- α-cristobalite SiO₂(101) surface with a single-silanol density of 4.9 nm⁻², reaction O-Si(nPr)Cl2* + H → O-Si(nPr)Cl* + HCl (ligand's removal by a hydrogen atom; following O-H* + Si(nPr)Cl3 → O-Si(nPr)Cl2* + HCl; the grafted Si is bonded to one O of the surface), 1.63 nm² cell: ωB97M-V//r2SCAN+rVV10 with a CCSD(T) cluster correction (remark: not checked against measurements) Ea from the adsorbed state 0.97 eV, transition state energy with respect to the isolated reactants 0.97 eV, reverse reaction barrier relative to the adsorbed product state 0.78 eV, Ea,overall incl. desorption (largest energy increase from any state to a later one) 0.97 eV
- Si(111):H with one H per top Si, etch step (*Si)SiCl3 + HF(g) → *SiH + SiCl3F(g) (HF breaking the last Si-Si back bond), 1.15 nm² cell: r2SCAN+rVV10 (remark: this method missed its lab check on barriers) Ea from the adsorbed state 1.80 eV, TS energy relative to separated reactants 1.58 eV, activation energy of the reverse reaction, measured from the adsorbed products 2.79 eV
- Si₀.₅Ge₀.₅(100)-(2×1) with its dimer atoms each bearing one F, etch step (*Si)GeF3 + HF(g) → *SiH + GeF4(g) (HF breaking the last Ge-Si back bond; once the site has reacted with 2 F2), at a site where one Ge atom starts bonded to F at 1.70, F at 1.74, F at 1.75, Si at 2.38 Å, 1.22 nm² cell: rev-vdW-DF2//r2SCAN+rVV10 (remark: r2SCAN+rVV10 missed its lab check on barriers; one random arrangement of the alloy) Ea from the adsorbed state 1.96 eV, TS energy relative to separated reactants 1.70 eV, activation energy of the reverse reaction, measured from the adsorbed products 2.05 eV, Ea,overall (largest rise from any state to a later one, incl. desorption) 1.96 eV